Relaxed structures from a DFT study of rock-salt MgO with 2 Sc for Mg and 2 N for O in 16 formula units; lowest arrangement found, stress-free

They can include metastable forms, forms that only their symmetry keeps from distorting, and reference structures, such as a clean host or a free molecule. Many lattices were held, and may come from another functional. Learned potentials proposed many of the starting structures, and made any amorphous part.

A crystal, started in the rock salt structure (Mg7ScNO7), relaxed in PBEsol with the lattice free:
{"group": "Fmmm", "cell": {"a": 8.503, "b": 12.05, "c": 12.085}, "sites": [["Mg", "8i", 0, 0, 0.1235], ["Mg", "16k", 0.25, 0.1275, 0.25], ["Mg", "16m", 0, 0.25, 0.3766], ["Mg", "16o", 0.2488, 0.1274, 0], ["N", "8h", 0, 0.1227, 0.5], ["O", "8h", 0, 0.123, 0], ["O", "16j", 0.25, 0.25, 0.1268], ["O", "16m", 0, 0.1257, 0.2469], ["O", "16n", 0.2465, 0, 0.1279], ["Sc", "8i", 0, 0, 0.3786]]}

A crystal, started in the rock salt structure (Mg7ScNO7), relaxed in r2SCAN+rVV10 with the lattice free:
{"group": "Fmmm", "cell": {"a": 8.47, "b": 12.003, "c": 12.035}, "sites": [["Mg", "8i", 0, 0, 0.1232], ["Mg", "16k", 0.25, 0.1277, 0.25], ["Mg", "16m", 0, 0.2497, 0.1234], ["Mg", "16o", 0.2484, 0.1276, 0], ["N", "8h", 0, 0.1236, 0.5], ["O", "8h", 0, 0.123, 0], ["O", "16j", 0.25, 0.25, 0.1268], ["O", "16m", 0, 0.1261, 0.2465], ["O", "16n", 0.2456, 0, 0.128], ["Sc", "8i", 0, 0, 0.3783]]}

A crystal, started in the rock salt structure (Mg7ScNO7), relaxed in LDA with the lattice free:
{"group": "Fmmm", "cell": {"a": 8.409, "b": 11.915, "c": 11.951}, "sites": [["Mg", "8i", 0, 0, 0.1235], ["Mg", "16k", 0.25, 0.1275, 0.25], ["Mg", "16m", 0, 0.2499, 0.1235], ["Mg", "16o", 0.2485, 0.1274, 0], ["N", "8h", 0, 0.123, 0.5], ["O", "8h", 0, 0.123, 0], ["O", "16j", 0.25, 0.25, 0.1267], ["O", "16m", 0, 0.1259, 0.2467], ["O", "16n", 0.2461, 0, 0.1279], ["Sc", "8i", 0, 0, 0.3783]]}

A crystal, started in the rock salt structure (Mg7ScNO7), loosely relaxed in PBEsol with the lattice free:
{"group": "Cm", "cell": {"a": 12.068, "b": 8.516, "c": 8.524, "beta": 134.89}, "sites": [["Mg", "2a", 0.0022, 0, 0.2521], ["Mg", "2a", 0.0025, 0.5, 0.2531], ["Mg", "2a", 0.0059, 0.5, 0.754], ["Mg", "2a", 0.2477, 0.5, 0.7484], ["Mg", "2a", 0.2511, 0.5, 0.2489], ["Mg", "2a", 0.257, 0, 0.7571], ["Mg", "4b", 0.0017, 0.2534, 0.0033], ["Mg", "4b", 0.007, 0.2533, 0.5033], ["Mg", "4b", 0.2511, 0.2501, 0.5026], ["Mg", "4b", 0.2566, 0.2516, 0.0034], ["N", "2a", 0.0028, 0.5, 0.5039], ["N", "2a", 0.2488, 0, 0.9986], ["O", "2a", 0.0008, 0, 0.4993], ["O", "2a", 0.0054, 0.5, 0.0024], ["O", "2a", 0.2505, 0, 0.5036], ["O", "2a", 0.2534, 0.5, 0.4994], ["O", "2a", 0.2558, 0.5, 0.0079], ["O", "2a", 0.4992, 0.5, 0.9984], ["O", "4b", 0.0009, 0.2489, 0.7531], ["O", "4b", 0.0055, 0.2447, 0.2521], ["O", "4b", 0.2514, 0.2535, 0.2532], ["O", "4b", 0.2558, 0.2496, 0.7531], ["Sc", "2a", 0.0092, 0, 0.7572], ["Sc", "2a", 0.2663, 0, 0.262]]}

A crystal, started in the rock salt structure (Mg7ScNO7), loosely relaxed in PBEsol with the lattice free:
{"group": "P4/mmm", "cell": {"a": 6.028, "c": 4.257}, "sites": [["Mg", "1a", 0, 0, 0], ["Mg", "2f", 0, 0.5, 0], ["Mg", "4k", 0.2502, 0.2502, 0.5], ["N", "1d", 0.5, 0.5, 0.5], ["O", "1b", 0, 0, 0.5], ["O", "2e", 0, 0.5, 0.5], ["O", "4j", 0.2464, 0.2464, 0], ["Sc", "1c", 0.5, 0.5, 0]]}

A crystal, started in the rock salt structure (Mg7ScNO7), loosely relaxed in PBEsol with the lattice free:
{"group": "Cm", "cell": {"a": 12.064, "b": 8.522, "c": 8.522, "beta": 134.92}, "sites": [["Mg", "2a", 0.2464, 0, 0.2427], ["Mg", "2a", 0.2482, 0, 0.7499], ["Mg", "2a", 0.2517, 0.5, 0.2527], ["Mg", "2a", 0.2531, 0.5, 0.7502], ["Mg", "2a", 0.4997, 0, 0.2489], ["Mg", "2a", 0.4997, 0.5, 0.7532], ["Mg", "4b", 0.2494, 0.253, 0.4987], ["Mg", "4b", 0.25, 0.2478, 0.9993], ["Mg", "4b", 0.4996, 0.2519, 0.4984], ["Mg", "4b", 0.4997, 0.2533, 0.9987], ["N", "2a", 0.0007, 0, 0.0011], ["N", "2a", 0.2473, 0.5, 0.9984], ["O", "2a", 0.0012, 0, 0.5056], ["O", "2a", 0.2463, 0.5, 0.4938], ["O", "2a", 0.2516, 0, 0.5038], ["O", "2a", 0.253, 0, 0.0005], ["O", "2a", 0.4977, 0, 0.4961], ["O", "2a", 0.4978, 0, 0.998], ["O", "4b", 0.0011, 0.2535, 0.2525], ["O", "4b", 0.2468, 0.2449, 0.7434], ["O", "4b", 0.2528, 0.2501, 0.2547], ["O", "4b", 0.4979, 0.2488, 0.7452], ["Sc", "2a", 0.0082, 0.5, 0.7572], ["Sc", "2a", 0.4928, 0.5, 0.2318]]}

A crystal, started in the rock salt structure (14 Mg, 2 N, 14 O and 2 Sc atoms), loosely relaxed in PBEsol with the lattice free:
32
Lattice="4.2638 4.263 4.2585 4.2612 4.27 -4.263 -4.2645 4.2707 -4.2656" pbc="T T T"
O -2.119 4.292 -4.257
Mg -0.01 4.283 -4.25
Mg -2.147 6.379 -4.277
O -0.027 6.392 -4.272
Mg 2.12 6.374 -4.261
Sc -0.008 8.504 -4.316
O 2.131 8.56 -4.269
Mg 2.152 10.688 -4.263
O 4.236 10.652 -4.259
Mg 4.252 12.778 -4.259
Mg -2.129 4.262 -2.154
Mg 2.107 4.28 -2.156
Sc 4.163 6.371 -2.163
Mg 4.251 10.674 -2.162
Mg -0.01 2.145 -2.118
O -0.026 4.243 -2.133
N 4.268 4.276 -2.098
O -2.097 6.423 -2.139
Mg 0.025 6.385 -2.113
N 2.128 6.418 -2.14
Mg 2.118 8.527 -2.116
Mg 6.385 8.541 -2.117
O 4.275 8.568 -2.135
O 0.011 2.155 -0.03
O 2.116 4.239 0.04
Mg -0.009 4.286 -0.019
Mg 2.083 6.421 -0.017
O 4.275 6.397 0.017
O 6.361 8.508 -0.04
O 4.238 4.293 2.145
O 2.145 6.381 2.124
O 6.364 6.379 2.126

A crystal, started in the rock salt structure (Mg7ScNO7), loosely relaxed in PBEsol with the lattice free:
{"group": "Cm", "cell": {"a": 12.052, "b": 8.531, "c": 8.52, "beta": 134.92}, "sites": [["Mg", "2a", 0.2441, 0.5, 0.7455], ["Mg", "2a", 0.2448, 0.5, 0.249], ["Mg", "2a", 0.2495, 0, 0.2489], ["Mg", "2a", 0.494, 0, 0.7446], ["Mg", "2a", 0.4945, 0, 0.25], ["Mg", "2a", 0.4987, 0.5, 0.7534], ["Mg", "4b", 0.2441, 0.2469, 0.9994], ["Mg", "4b", 0.2489, 0.2508, 0.4999], ["Mg", "4b", 0.494, 0.2454, 0.4995], ["Mg", "4b", 0.4995, 0.25, 0.9991], ["N", "2a", 0.2426, 0, 0.4963], ["N", "2a", 0.2463, 0, 0.9974], ["O", "2a", 0.0008, 0.5, 0.5038], ["O", "2a", 0.2444, 0.5, 0.9972], ["O", "2a", 0.2463, 0.5, 0.4992], ["O", "2a", 0.4904, 0.5, 0.9934], ["O", "2a", 0.4935, 0.5, 0.4948], ["O", "2a", 0.4997, 0, 0.0024], ["O", "4b", 0.2467, 0.2557, 0.2496], ["O", "4b", 0.2468, 0.2536, 0.7496], ["O", "4b", 0.4956, 0.2497, 0.7484], ["O", "4b", 0.4968, 0.2509, 0.2494], ["Sc", "2a", 0.004, 0, 0.2542], ["Sc", "2a", 0.25, 0, 0.7588]]}
